DFT results

Calculations on CaIn2Te4 (Cccm) with r2SCAN+rVV10 yield a shear modulus of 13.6 GPa, a Young's modulus (Y) of 35.4 GPa, a transverse contraction ratio of 0.30, a ρ of 5.46 g cm⁻³, a bulk modulus under hydrostatic loading of 28.8 GPa and an elastic anisotropy index Aᵁ of 2.3.

Calculations on Ti2RhGe2 (P4/mbm) with r2SCAN meta-GGA yield a shear modulus of 98.0 GPa, a Young's modulus (Y) of 245 GPa, a transverse contraction ratio of 0.25, a ρ of 7.38 g cm⁻³, a bulk modulus under hydrostatic loading of 162 GPa and an elastic anisotropy index Aᵁ of 0.14.

With r2SCAN meta-GGA, we obtain for ScHf2ZrAs4 (P2/m) a shear modulus of 68.3 GPa, a Young's modulus (Y) of 172 GPa, a transverse contraction ratio of 0.26, a ρ of 8.23 g cm⁻³, a bulk modulus under hydrostatic loading of 120 GPa and an elastic anisotropy index Aᵁ of 1.5.

Calculations on rock-salt YAs (Fm-3m) with r2SCAN meta-GGA yield a shear modulus of 57.6 GPa, a Young's modulus (Y) of 140 GPa, a transverse contraction ratio of 0.21, a ρ of 5.51 g cm⁻³, a bulk modulus under hydrostatic loading of 81.8 GPa and an elastic anisotropy index Aᵁ of 0.42. Measurements on YAs (Fm-3m) find a density of 5.59 g/cm³ (cubic).

With r2SCAN meta-GGA, we obtain for YPd5Sb (P4/mmm) a shear modulus of 46.4 GPa, a Young's modulus (Y) of 125 GPa, a transverse contraction ratio of 0.35, a ρ of 9.76 g cm⁻³, a bulk modulus under hydrostatic loading of 136 GPa and an elastic anisotropy index Aᵁ of 0.33.

With r2SCAN+rVV10, we obtain for MgTe (R3m) a shear modulus of 12.8 GPa, a Young's modulus (Y) of 34.6 GPa, a transverse contraction ratio of 0.35, a ρ of 3.78 g cm⁻³, a bulk modulus under hydrostatic loading of 38.5 GPa and an elastic anisotropy index Aᵁ of 0.26. Experimentally, MgTe (wurtzite, P63mc) has a density of 3.85 g/cm³.

Calculations on YbRu2P2 (I4/mmm) with r2SCAN meta-GGA yield a shear modulus of 99.7 GPa, a Young's modulus (Y) of 243 GPa, a transverse contraction ratio of 0.22, a ρ of 9.33 g cm⁻³, a bulk modulus under hydrostatic loading of 137 GPa and an elastic anisotropy index Aᵁ of 0.46.

Calculations on MnSnO4 (I-4m2) with r2SCAN+U yield a shear modulus of 60.9 GPa, a Young's modulus (Y) of 163 GPa, a transverse contraction ratio of 0.34, a ρ of 5.46 g cm⁻³, a bulk modulus under hydrostatic loading of 170 GPa and an elastic anisotropy index Aᵁ of 1.2.

With r2SCAN meta-GGA, we obtain for Ti5NbCo4 (P4/mmm) a shear modulus of 73.9 GPa, a Young's modulus (Y) of 191 GPa, a transverse contraction ratio of 0.29, a ρ of 6.64 g cm⁻³, a bulk modulus under hydrostatic loading of 154 GPa and an elastic anisotropy index Aᵁ of 0.20.

With r2SCAN+rVV10, we obtain for Ag2AlTe3 (Cc) a shear modulus of 7.9 GPa, a Young's modulus (Y) of 22.4 GPa, a transverse contraction ratio of 0.42, a ρ of 5.71 g cm⁻³, a bulk modulus under hydrostatic loading of 49.4 GPa and an elastic anisotropy index Aᵁ of 3.0.

Calculations on YPt2Al5 (Immm) with r2SCAN meta-GGA yield a shear modulus of 57.4 GPa, a Young's modulus (Y) of 148 GPa, a transverse contraction ratio of 0.29, a ρ of 7.15 g cm⁻³, a bulk modulus under hydrostatic loading of 118 GPa and an elastic anisotropy index Aᵁ of 0.10.

Calculations on Pd6Cu5Zn (Cmmm) with r2SCAN meta-GGA yield a shear modulus of 56.1 GPa, a Young's modulus (Y) of 152 GPa, a transverse contraction ratio of 0.35, a ρ of 10.6 g cm⁻³, a bulk modulus under hydrostatic loading of 172 GPa and an elastic anisotropy index Aᵁ of 3.4.

Calculations on Mg6AuGa (I4/mmm) with r2SCAN meta-GGA yield a shear modulus of 17.4 GPa, a Young's modulus (Y) of 46.9 GPa, a transverse contraction ratio of 0.35, a ρ of 4.29 g cm⁻³, a bulk modulus under hydrostatic loading of 49.6 GPa and an elastic anisotropy index Aᵁ of 8.7.

With r2SCAN+rVV10, we obtain for As2TeSe6 (C2/m) a shear modulus of 16.4 GPa, a Young's modulus (Y) of 43.1 GPa, a transverse contraction ratio of 0.31, a ρ of 5.71 g cm⁻³, a bulk modulus under hydrostatic loading of 33.9 GPa and an elastic anisotropy index Aᵁ of 2.4.

With r2SCAN meta-GGA, we obtain for Sc3Zr2Sb3 (P6_3/mcm) a shear modulus of 50.3 GPa, a Young's modulus (Y) of 128 GPa, a transverse contraction ratio of 0.27, a ρ of 6.20 g cm⁻³, a bulk modulus under hydrostatic loading of 93.3 GPa and an elastic anisotropy index Aᵁ of 0.20.

Calculations on NiCu6Au (P4/mmm) with r2SCAN meta-GGA yield a shear modulus of 59.8 GPa, a Young's modulus (Y) of 161 GPa, a transverse contraction ratio of 0.34, a ρ of 10.9 g cm⁻³, a bulk modulus under hydrostatic loading of 170 GPa and an elastic anisotropy index Aᵁ of 1.3.